r2SCAN meta-GGA gives NdBiOS2 (P4/nmm, tetragonal) an energy of formation of -1.89 eV per atom.
r2SCAN meta-GGA gives ScGa7Al2O15 (R-3) an energy of formation of -2.46 eV per atom.
In experiments on RbCl (B1, Fm-3m), the formation enthalpy is -435.4 kJ/mol (298.15 K). r²SCAN+rVV10 gives rubidium chloride (RbCl) (Pm-3m, cubic) an energy of formation of -2.28 eV per atom.
Experimentally, TiO2 (TiO2 type) has a formation enthalpy of -945 kJ/mol. r²SCAN+rVV10 predicts that TiO2 (I-42d) has an energy of formation of -3.17 eV per atom.
r²SCAN+rVV10 gives GeClF3 (R3m, rhombohedral) an energy of formation of -2.18 eV per atom.
r2SCAN meta-GGA gives LaAl3C3 (R3m, rhombohedral) an energy of formation of -0.25 eV per atom.
r²SCAN+rVV10 gives thorium(IV) selenide (ThSe2) (Fm-3m, cubic) an energy of formation of -2.00 eV per atom.
GGA-PBEsol predicts that RuRhP (Pnma, orthorhombic) has an energy of formation of -0.57 eV per atom.
r2SCAN meta-GGA predicts that CsAu2Sn (Cmcm, orthorhombic) has an energy of formation of -0.26 eV per atom.
r2SCAN meta-GGA gives HfGeSe (P4/nmm, tetragonal) an energy of formation of -1.04 eV per atom.
r2SCAN meta-GGA predicts that SmCo2B2 (C2/c, monoclinic) has an energy of formation of -0.39 eV per atom.
optB86b-vdW predicts that TiTeSe4 (Cmc21, orthorhombic) has an energy of formation of -0.58 eV per atom.
r²SCAN+rVV10 predicts that 3R-indium zinc sulfide has an energy of formation of -0.76 eV per atom.
r2SCAN meta-GGA predicts that HfGeO4 (I41/a) has an energy of formation of -2.83 eV per atom.
Measurements on NbOCl3 (P42/mnm) find a formation enthalpy of -879.5 kJ/mol, or -1.823 eV/atom (298 K). r²SCAN+rVV10 gives niobium(V) oxychloride (NbOCl3) (Cc, monoclinic) an energy of formation of -1.85 eV per atom.
r2SCAN meta-GGA predicts that Ca3Mg4Si4 (Immm, orthorhombic) has an energy of formation of -0.43 eV per atom.
r2SCAN meta-GGA predicts that CuPN2 (R-3m, rhombohedral) has an energy of formation of -0.12 eV per atom.
r²SCAN+rVV10 gives tantalum dioxide fluoride (TaO2F) (Pmma, orthorhombic) (NM calculation) an energy of formation of -3.26 eV per atom.
GGA-PBE gives Y2Hf4W9Re3 (C2/m) an energy of formation of -0.15 eV per atom.
vdW-DF-cx gives SrAuI (R-3m, rhombohedral) an energy of formation of -1.16 eV per atom.
r²SCAN+rVV10 gives CsRu4P3 (P4/mmm, tetragonal) an energy of formation of -0.55 eV per atom.
GGA-PBEsol predicts that LuCu2InO4 (P-3m1, trigonal) has an energy of formation of -1.76 eV per atom.
r2SCAN meta-GGA predicts that layered lithium chromite (R-3m, rhombohedral) has an energy of formation of -2.43 eV per atom.
vdW-DF3-opt2 gives PbAc2I2 (R-3m, rhombohedral) an energy of formation of -1.13 eV per atom.